{"compound": "Rb₂Se₂S", "space_group": "Cmc2₁, No. 36", "method": "r2SCAN+rVV10", "ΔHf [eV atom⁻¹]": -0.94}